HgSnBi₂, (112̄0) surface slab, about 9 Å thick ({110} on the underlying cubic axes) / PBEsol (remark: doubtful) / DOS within ~0.2 eV of EF: 0.620 states/eV per atom
YMnFeSi₂ (No. 119) / PBEsol / DOS within ~0.2 eV of EF: 0.473 states/eV per atom / electron spin polarization in an energy window around EF: -12.84 % / Voigt–Reuss–Hill shear modulus: 82.64 GPa / E_Hill: 209.6 GPa / second-order elastic constant C11: 239.9 GPa / second-order elastic constant C12: 110.2 GPa
(100) Ag₄Zn₃ surface (No. 139), 6.1 Å film / HSE06 (remark: doubtful: the cells may differ in a second way, such as a distortion that only some of them made, so their differences needn't come from the stated change) / DOS within ~0.2 eV of EF: 0.305 states/eV per atom
Zr2PtGe (P21/m) / HSE06 / DOS within ~0.2 eV of EF: 0.535 states/eV per atom